## Ba1 Mg1 Pd2 Zn2 in P-3m1, -0.5% (11-20) biaxial strain
WC results
density of states N(E) averaged over approximately E_F ± 0.2 eV: 0.411 states/eV per atom
strain-induced change in total energy: 0.292 meV per atom
average in-plane normal stress (+ tensile, − compressive): -0.486 GPa

## MoPd4 in I4/m
PBEsol results
density of states N(E) averaged over approximately E_F ± 0.2 eV: 0.815 states/eV per atom
G_H: 94.79 GPa
E_VRH: 250.5 GPa
elastic stiffness constant C11: 337.9 GPa
elastic stiffness constant C12: 164.4 GPa
elastic stiffness constant C13: 194.4 GPa

## Bi3 Ga1 Hf2 in P-4m2, -3% (001) biaxial strain
HSE06 results
density of states N(E) averaged over approximately E_F ± 0.2 eV: 0.299 states/eV per atom
strain-induced change in total energy: 27.98 meV per atom
average in-plane normal stress (+ tensile, − compressive): -6.618 GPa

## Mo1 Nb1 P3 Ta1 in R3
r²SCAN+SOC results
density of states N(E) averaged over approximately E_F ± 0.2 eV: 0.418 states/eV per atom

## Al4AsS3 in I4/mmm, +3.6% uniaxial strain along [001], other dimensions held
HSE06 results
density of states N(E) averaged over approximately E_F ± 0.2 eV: 0.293 states/eV per atom
strain-induced change in total energy: 9.141 meV per atom
tension-positive uniaxial stress: 4.189 GPa

## Ru5GeSi4 in P4/mmm
MS2 results
remark: doubtful: the k-mesh, or the interpolation on it, may be too coarse
density of states N(E) averaged over approximately E_F ± 0.2 eV: 0.107 states/eV per atom

## L12 TaRh3 in Pm-3m, +2.4% uniaxial strain along [001]
LDA results
density of states N(E) averaged over approximately E_F ± 0.2 eV: 0.531 states/eV per atom
mean magnitude of the group velocity on the Fermi surface: 5.349 10⁵ m/s
strain-induced change in total energy: 8.741 meV per atom
tension-positive uniaxial stress: 8.363 GPa

## Lu1 S3 Sc2 in P-3m1
r²SCAN results
density of states N(E) averaged over approximately E_F ± 0.2 eV: 0.471 states/eV per atom
free-carrier plasma energy averaged over all directions: 6.372 eV
ħω_p,ab: 6.424 eV
free-carrier plasma energy in the c direction: 6.268 eV
⟨ρλ⟩ (orientational average): 9.701 10⁻¹⁶ Ω m²
resistivity–mean free path product in the basal plane: 9.392 10⁻¹⁶ Ω m²